Within LDA, BaTiO3 in the perovskite structure with 1 Ca and 1 Zr substituting for Ba and Ti, respectively, per 8 f.u. (one special quasirandom structure, stress-free, space group R3m) (remark: not checked against measurements) is found to have a theoretical bandgap energy of 2.30 eV.
Al_Si–F_C in 4H-SiC (P63mc) (4H polytype, charge +1, spin 1/2, on the hexagonal site of Si and the quasi-cubic site of C, about Cs symmetry, nucleus: Si with 3 C at 1.83 to 1.85 Å, with the most spin, mean of 2 alike) was studied in DD-PBE0 on HSE06 geometries (remark: this charge is never the stable one), where its spin density integrated over the atom's Voronoi cell equals 0.233 electrons.
SiGe (F-43m) with 6.25% of the Ge atoms replaced by V (1.5×10²¹ cm⁻³) (chemically ordered alloy, periodic neutral impurities, r2SCAN lattice of the undoped host, spin-orbit coupling neglected) was studied in TASK on r²SCAN geometries (remark: not checked against measurements), where its band center of the majority-spin V d impurity band in the conduction band relative to E_VBM equals 1.31 eV, its majority-spin conduction-band V d level, bottom relative to E_VBM equals 1.01 eV, its top of the spin-majority V d-derived band in the CB, measured from the VBM equals 1.66 eV, its filling of the majority-spin vanadium d level in the conduction band equals 0.0 % and its fraction on V of the V d level in the majority-spin conduction band equals 58 %.
the aqueous conversion of [Sc(C6H4O2)(H2O)4]⁺ (octahedral, singlet, ligand bound by 2 phenolic O) to [Sc(C6H4O2)(H2O)5]⁺ (pentagonal bipyramidal, singlet, ligand bound by 2 phenolic O) (balanced by liquid water; ligand, in any protonation state: catecholate) was studied in ωB97M-V/SMD//B3LYP-D4 with no outer waters (remark: not checked against measurements), where its standard-state Gibbs free energy change (25 °C) equals 5.1 kJ/mol.
Within rev-vdW-DF2//r²SCAN+rVV10, the removal of one surface atom as TaO(g) on cubic TaN(100), bare before modification, with each of 10.4 N per nm² replaced by 2 O (surface unit cell of 0.77 nm²) (remark: not checked against measurements; a rebuilt layer, which a real surface needn't reach; an upper bound; r2SCAN+rVV10's magnetism here may be an artefact; the slab may be too thin; the starting surface has a lower form) is found to have a ΔE_removal at the most favorable site found, with any ligands drawn from the surface of 8.09 eV.
the reaction Ir(MeCp)(chd)* → Ir(cyclo[C(CH2)CHCHCHCH])(chd)* + H* on Ir(211) precovered with 7.7 O per nm² (1.82 nm² cell, chd: 1,3-cyclohexadiene) was studied in rev-vdW-DF2 (remark: this method missed its lab check on clean surfaces' barriers; it binds differently on the clean surface), where its change in apparent activation energy relative to the clean surface, both measured from the gas phase equals 2.34 eV.
I loss from SiI2OH* to give SiIOH* and I* on the Si-terminated (10-11) facet of hexagonal-phase MoSi2 was studied in r²SCAN+rVV10//rev-vdW-DF2 (remark: not checked against measurements; the surface itself rearranges), where its reaction energy with each species adsorbed separately equals -0.76 eV.
Within r²SCAN, dissolved Ti in Nb4N3 (I4/mmm) (rich limits set by the pure elements or spontaneous vacancies, ignoring other compounds) (remark: not checked against measurements) is found to have an activation energy for interstitial diffusion at equilibrium under Nb-rich conditions, referenced to the most stable site of 8.86 eV and an activation energy for interstitial diffusion at equilibrium under N-rich conditions, referenced to the most stable site of 10.49 eV.
Within r²SCAN molecular dynamics, the recoil ejection of OH from the surface of hydroxylated anatase TiO2(001), with 4.7 terminal OH per nm² (individual trajectory after a 5.724 eV surface-normal kick toward the vacuum on OH as a whole, linked to the slab by 1 O–Ti bond, its O located 0.75 Å below the uppermost atom, 1.28 nm² cell at 0 K) is found to have an atomic-sphere magnetic moment of the OH group at t = 6.93 fs of 0.00 μB, an atomic-sphere magnetic moment of the OH group at t = 15.15 fs of 0.00 μB, an atomic-sphere magnetic moment of the OH group at t = 24.15 fs of 0.00 μB, an atomic-sphere magnetic moment of the OH group at t = 37.65 fs of 0.37 μB and an atomic-sphere magnetic moment of the OH group at t = 54.15 fs of 0.50 μB.
Within HSE06 on r²SCAN geometries, an O atom (bonded to 2 Ga and 1 Zn at 1.83 to 1.97 Å) in non-crystalline Ga-Zn oxide of metal composition Ga:Zn = 1:1 (defect-free, melt-quenched sample 6) (remark: such values missed their lab check; a learned potential made the glass) is found to have an electric quadrupole coupling constant C_Q of the O-17 nucleus of 5.17 MHz.
The reaction Si-H + H2 → Si-H + H2 of one molecule with one Si-H bond in a-SiCN:H (21 at.% H, Si46N32C26H28) (one 1.47 Å bond chosen for a low-energy saddle point, first coordination shell 1 H + 2 N + 1 C around the attacked Si and 1 Si around the leaving H) was studied in r²SCAN on r²SCAN+rVV10 geometries (remark: barely checked against measurements; the glass is a bond-switching model; this glass's gap and easiest reactions may be those of defects; probably about 0.2 eV too low, to judge by coupled cluster on molecules; the highest of 2 saddles; the H passes by way of another atom), where its relative TS energy ΔETS (w.r.t. the gas-phase reactant and guest-free glass) equals 2.33 eV and its reaction barrier measured from the molecule's most stable state beside the bond equals 1.35 eV.
Within r²SCAN+rVV10, the reaction Sr(CF3COO)* + F* → Sr vacancy + SrF(CF3COO)(g) at a top Sr atom (originally bonded to 7 F) on SrF2(111) surface (surface unit cell of 1.29 nm²) (remark: not checked against measurements) is found to have a desorption energy of the etching product of 6.34 eV.